Calculated properties

Calculations on GaAlO3 (gallium aluminum oxide) in R-3 (R-3 configuration, 62% heteroatomic pairs) with DFT-PBE yield an energy relative to the R3c order of 13.02 meV/atom.